Simulation summary

Calculations on tetragonal AlPrCaO4 (space group #107) with r2SCAN yield a ΔEf of -3.46 eV/atom.
Calculations on cubic In32GeBi30Te (space group #215) with r²SCAN+rVV10 yield a crystal density of 7.02 g/cm^3, an energy relative to the most stable decomposition products of 4 meV/atom, a cohesive energy of 2.67 eV/atom and a density of states at the Fermi energy of 0.01 per eV per atom.
Calculations on Sr3Ge2 (space group P4/mbm) with r2SCAN (remark: the magnetic order is undecided) yield a largest local moment of 0.05 μB, a saturation magnetisation μ_0M_s of 0.02 T and an abs(P(EF)) of 57 %.
With HSE06, we obtain for monoclinic OsSbP (space group #14) a theoretical band gap of 1.01 eV.
With r2SCAN, we obtain for tetragonal Al4Co2Fe (space group #139) an average vacancy-set energy of 1.34 eV.
With r2SCAN, we obtain for MgZnHfO4 (space group P4122) a ΔEf of -2.90 eV/atom.
With r2SCAN, we obtain for tetragonal Co7CaSi3 (space group #129) a modulus of rigidity (G) of 68 GPa and a Young's modulus of 163 GPa.
With r2SCAN, we obtain for monoclinic HfCu2SrO4 (space group #13) a crystal density of 6.17 g/cm^3, an energy relative to the most stable decomposition products of 103 meV/atom and a cohesive energy of 5.79 eV/atom.
Calculations on trigonal Pa3SmNd2O12 (space group #164) with r2SCAN yield a V/N of 13.7 Å³ per atom.
Calculations on the (11-20) rhombohedral Ti2LaNaO6 surface (space group #146) with r2SCAN yield a surface formation energy of 1.19 J/m².
Calculations on trigonal LaSiBO5 (space group #144) with DD-RSH-CAM with spin-orbit coupling yield a theoretical band gap of 9.17 eV.
Calculations on the (111) surface of Co2ZnGa4Ge (space group P2) (no spin) with r²SCAN+rVV10 yield a surface formation energy of 1.24 J/m².
With the study of a defect in HSE06 (with r²SCAN's lattice and size correction), we obtain for a substitutional Ta impurity at the Hf site in tetragonal HfBeCu2Te4 (space group #111) a tantalum donor binding energy below the conduction band edge with the HSE06 hybrid functional of 0.64 eV and a HSE06 ionization energy of the deepest defect level, measured from the nearer band edge of 0.64 eV.
Calculations on monoclinic Ba24LiSb6I29 (space group #8) with r2SCAN yield a theoretical band gap with SOC of 0.60 eV.
With r²SCAN+rVV10, we obtain for 1T-CoSe2 a total magnetic moment per atom of 0.00 μB per atom.
Calculations on tetragonal Co2Nd2SrSi3O12 (space group #142) with r²SCAN+U (remark: 4f moments left out; the magnetic order is undecided) yield a largest local moment of 2.65 μB, a saturation magnetisation μ_0M_s of 0.00 T and a magnetic energy difference ΔE = E_other − EFM (lowest-energy other order) of -1 meV per magnetic atom.
With r²SCAN+rVV10, we obtain for emplectite CuBiS2 a total magnetic moment per atom of 0.00 μB per atom.
With the study of a defect in HSE06 (with r²SCAN's lattice and size correction), we obtain for a substitutional W impurity at the Ta site in rhombohedral Ta4Sr3O12F2 (space group #166) an acceptor transition level of the defect above the valence band maximum (HSE06) of 3.96 eV, a HSE06 ionization energy of the deepest defect level, measured from the nearer band edge of 1.43 eV and a dopant donor ionisation energy from the conduction-band edge calculated with HSE06 of 1.43 eV.
Calculations on cubic ordered Mg0.25Zn0.75O (space group #221) with HSE06 yield a V/N of 9.7 Å³ per atom.
Calculations on Ba2Pt (space group P-3m1) (face: (0 0 1)) with r²SCAN+rVV10 yield a relative area of the {0001} form in the equilibrium morphology of 35 %.
Calculations on the (210) surface of ScTaGe (space group Pnma) with r2SCAN yield a work function φ of 4.22 eV.
Calculations on monoclinic Be3Cu2Ni4Si3 (space group #4) with r2SCAN yield a crystal density of 6.36 g/cm^3, an energy relative to the most stable decomposition products of 49 meV/atom, a cohesive energy of 4.66 eV/atom and a density of states at the Fermi energy of 0.29 per eV per atom.
Calculations on orthorhombic Cd2TlLiTe4 (space group #31) with HSE06 yield a theoretical band gap of 1.44 eV.
Calculations on orthorhombic SnInRh (space group #69) with r2SCAN yield a modulus of rigidity (G) of 48 GPa and a Young's modulus of 124 GPa.